First-principles data

Formula, Symmetry, System, Theory, Remark, Result
rhombohedral BaTiO3, R3m, -, HSEsol, -, net magnetic moment 0.00 μB/atom
Ti15VS32, C2/m, -, r²SCANh, -, calculated band gap 0.24 eV
CuAlTe2, I-42d, -, an optimally tuned hybrid (PBE-based), -, tuned share of exact exchange at short range 25.6 %; spread of the Wannier function that it's tuned on 5.09 Å²
SmYCo4, F-43m, -, r2SCAN meta-GGA, -, volume 15.6 Å³/atom
inverse spinel CuGa2O4, Imma, "ion: O, by: vacancy, directions: 1", "a search for hops corrected in HSE06 (with a learned potential, which alone relaxed some or all structures)", -, "migration barrier for O by vacancies along the easiest path, by HSE06 0.99 eV"
BiCo2O6, P-31m, (11-22) slab, r²SCAN+rVV10, -, surface energy 1.17 J/m2
TiPo, P6_3/mmc, -, r2SCAN meta-GGA, -, formation energy -0.39 eV/atom
Ho3ScO6, R-3, (21-34) slab, "HSE06, as a correction to r²SCAN", 4f levels left out, electron affinity by HSE06 0.23 eV; ionisation energy by HSE06 6.32 eV
Ba6IrO2, C2/c, -, r2SCAN meta-GGA, -, formation energy -1.29 eV/atom
CuPt2S4, Fd-3m, spin-restricted, HSE06 hybrid DFT, -, formation energy -0.37 eV/atom
antiperovskite Pr3SnN, -, (100) slab, r2SCAN meta-GGA, -, surface energy 0.87 J/m2
Ti4CO5, C2/m, -, r2SCAN meta-GGA, -, density 4.34 g/cm³; energy above competing phases 51 meV/atom; cohesive energy 6.81 eV/atom; states at Fermi level 0.39 per eV per atom
Cd2GeS4, I-4, -, r2SCAN meta-GGA, -, calculated band gap 2.16 eV
TaNiB, P-62m, -, r2SCAN meta-GGA, -, net magnetic moment 0.00 μB/atom
BaZn2Sb2, Pnma, (001) slab, r²SCAN+rVV10, -, surface energy 0.66 J/m2
Nb3Mo, P4/mmm, (211) surface, r2SCAN meta-GGA, -, surface energy 2.75 J/m2